DFT results

1. CrPdAgAu (space group Pmmm): PBEsol mean density of states in a window of roughly ±0.4 eV centred on E$_F$ 0.635 states/eV per atom, spin polarisation near the Fermi level 76.03 %, Voigt–Reuss–Hill shear modulus 56.14 GPa, Young's modulus (Voigt–Reuss–Hill average) 150.2 GPa, maximum local spin moment 3.619 μB, mixing energy relative to CrPdAu$_2$ and CrPdAg$_2$ in the P4/mmm structure -17.46 meV atom⁻¹
2. Au$_2$In$_2$Pd$_3$Sn (space group R3m, no. 160), Pt substitutional on Pd (Pt$_{\mathrm{Pd}}$) (next to 4 Au, 4 In and 3 Pd), 16.7% Pt: HSE12s mean density of states in a window of roughly ±0.4 eV centred on E$_F$ 0.288 states/eV per atom
3. MgCd2 (space group Fmmm): r2SCAN mean density of states in a window of roughly ±0.4 eV centred on E$_F$ 0.342 states/eV per atom
4. Hf2RhNiCu2Al2 (space group P-4m2), neutral Hf-on-Ni antisite, 32-atom cell: r2SCAN-L mean density of states in a window of roughly ±0.4 eV centred on E$_F$ 0.610 states/eV per atom
5. CaGe$_2$PtSi (space group I4mm, no. 107): r2SCAN+SOC mean density of states in a window of roughly ±0.4 eV centred on E$_F$ 0.290 states/eV per atom
6. CaRhSn$_2$ (space group P2$_1$/m, no. 11): LDA mean density of states in a window of roughly ±0.4 eV centred on E$_F$ 0.416 states/eV per atom
7. YNiAu (space group P21/c), In substituting for Au, 1 in 8: r2SCAN mean density of states in a window of roughly ±0.4 eV centred on E$_F$ 0.645 states/eV per atom
8. Al$_2$Ir$_3$Mn (space group P4/mmm, no. 123), Sn substitutional on Al (Sn$_{\mathrm{Al}}$), 1 in 8: r2SCAN mean density of states in a window of roughly ±0.4 eV centred on E$_F$ 0.262 states/eV per atom, net spin magnetic moment per cell 0.045 μB, maximum local spin moment 4.034 μB
9. B20 AlPd, Co substitutional on Pd (Co$_{\mathrm{Pd}}$), 1 in 16: LDA mean density of states in a window of roughly ±0.4 eV centred on E$_F$ 0.337 states/eV per atom
10. CGe$_4$Sn (space group I$\bar{4}$m2, no. 119), As substitutional on Ge (As$_{\mathrm{Ge}}$) (next to 2 Ge and 2 Sn), 1 in 20: WC mean density of states in a window of roughly ±0.4 eV centred on E$_F$ 0.198 states/eV per atom
11. Ir$_4$SiZn$_3$ (space group I4/mmm, no. 139), In substitutional on Zn (In$_{\mathrm{Zn}}$) (14-fold site), 1 in 12: HSE06 mean density of states in a window of roughly ±0.4 eV centred on E$_F$ 0.191 states/eV per atom
12. Ti2TaAlC2 (space group P-3m1), Si substituting for C (next to 3 Ta and 3 Ti), 1 in 16: r2SCAN+SOC mean density of states in a window of roughly ±0.4 eV centred on E$_F$ 0.324 states/eV per atom
13. LaPt$_4$Zn$_6$ (space group P$\bar{6}$m2, no. 187), neutral Zn vacancy (V$_{\mathrm{Zn}}$) (12-fold site), 33-atom cell: optB88-vdW mean density of states in a window of roughly ±0.4 eV centred on E$_F$ 0.366 states/eV per atom
14. HfN$_2$Zr$_3$ (space group Cmmm, no. 65), neutral N vacancy (V$_{\mathrm{N}}$) (site 1 of 3), 24-atom cell: BEEF-vdW mean density of states in a window of roughly ±0.4 eV centred on E$_F$ 0.617 states/eV per atom
15. Ba2PtCuZn6 (space group R-3m), Ga substituting for Zn, 1 in 18: PBEsol mean density of states in a window of roughly ±0.4 eV centred on E$_F$ 0.507 states/eV per atom
16. NaCl-type neptunium phosphide: LDA mean density of states in a window of roughly ±0.4 eV centred on E$_F$ 3.053 states/eV per atom, spin polarisation near the Fermi level 81.42 %, maximum local spin moment 3.002 μB [observed: ordered moment 2.3 μB (NaCl type, for Np, larger of two moments in 3+3- structure)]
17. SSc$_5$Se$_4$ (space group I4/m, no. 87), neutral antisite Sc on the Se sublattice (Sc$_{\mathrm{Se}}$), 30-atom cell: HSE06 mean density of states in a window of roughly ±0.4 eV centred on E$_F$ 0.473 states/eV per atom
18. AuCu$_3$Sn$_4$ (space group P$\bar{3}$m1, no. 164), neutral Sn vacancy (V$_{\mathrm{Sn}}$) (site 2 of 4), 48-atom cell: r2SCAN mean density of states in a window of roughly ±0.4 eV centred on E$_F$ 0.331 states/eV per atom
19. Ge$_{10}$Mo$_4$W (space group Fmmm, no. 69), Si substitutional on Ge (Si$_{\mathrm{Ge}}$) (next to 5 Ge, 2 Mo and 3 W), 1 in 30: PBEsol mean density of states in a window of roughly ±0.4 eV centred on E$_F$ 0.257 states/eV per atom
20. La2IrAu3Al4 (space group P-4m2), neutral Ir-on-Al antisite (site 1 of 3), 30-atom cell: PBEsol mean density of states in a window of roughly ±0.4 eV centred on E$_F$ 0.641 states/eV per atom
21. FeGeHf (space group P4/nmm, no. 129), neutral Hf self-interstitial (Hf$_{\mathrm{i}}$), 24-atom cell: HSE06 (remark: doubtful: the average over energy may be far from the value at the Fermi level itself, and can even change the other way) mean density of states in a window of roughly ±0.4 eV centred on E$_F$ 0.272 states/eV per atom
22. Cl$_2$Fe$_2$O$_4$Sr$_3$ (space group I4/mmm, no. 139), neutral Sr vacancy (V$_{\mathrm{Sr}}$) (8-fold site), 33-atom cell: r2SCAN mean density of states in a window of roughly ±0.4 eV centred on E$_F$ 0.200 states/eV per atom, spin polarisation near the Fermi level -58.80 %, net spin magnetic moment per cell 24.49 μB, maximum local spin moment 3.631 μB
23. Au$_2$Nb (space group P6/mmm, no. 191), Sn substitutional on Au (Sn$_{\mathrm{Au}}$), 1 in 18: v2-sregTM mean density of states in a window of roughly ±0.4 eV centred on E$_F$ 0.608 states/eV per atom
24. Au5ZnSb (space group P4/mmm): r2SCAN mean density of states in a window of roughly ±0.4 eV centred on E$_F$ 0.370 states/eV per atom
25. 4H-metallic silver, Ni substitutional (Ni$_{\mathrm{Ag}}$) (site 1 of 2), 1 in 36: r2SCAN+rVV10+SOC mean density of states in a window of roughly ±0.4 eV centred on E$_F$ 0.295 states/eV per atom
26. SbSiV (space group P4/nmm, no. 129): rSCAN mean density of states in a window of roughly ±0.4 eV centred on E$_F$ 0.252 states/eV per atom
27. CsCl-type CaPd (space group Pm$\bar{3}$m, no. 221), neutral Ca vacancy (V$_{\mathrm{Ca}}$), 32-atom cell: r2SCAN+SOC mean density of states in a window of roughly ±0.4 eV centred on E$_F$ 0.379 states/eV per atom
28. Ba$_5$Ge$_2$Sn (space group Fmmm, no. 69): r2SCAN+D3(BJ)-ATM mean density of states in a window of roughly ±0.4 eV centred on E$_F$ 0.419 states/eV per atom
29. Ge$_3$Pd$_2$Sc$_2$ (space group P2$_1$/m, no. 11): r2SCAN mean density of states in a window of roughly ±0.4 eV centred on E$_F$ 0.438 states/eV per atom
30. Ti5Si3O (space group P63/mcm): LDA mean density of states in a window of roughly ±0.4 eV centred on E$_F$ 0.558 states/eV per atom
31. CCo$_2$FeSc (space group P4/mmm, no. 123): OFR2 mean density of states in a window of roughly ±0.4 eV centred on E$_F$ 0.565 states/eV per atom, spin polarisation near the Fermi level -14.12 %, maximum local spin moment 0.718 μB
32. Mo$_2$S$_7$Sn$_2$Te (space group Cm, no. 8), Ta substitutional on Mo (Ta$_{\mathrm{Mo}}$), 1 in 6: PBEsol mean density of states in a window of roughly ±0.4 eV centred on E$_F$ 0.390 states/eV per atom